Computed values

When Mo3Co (space group P4/mmm) is calculated with DFT-PBEsol, the net moment is 0.44 μB per atom.
When Co₄NiIrCu₂ (space group #10) is calculated with DFT (LDA), the net moment is 0.82 μB per atom.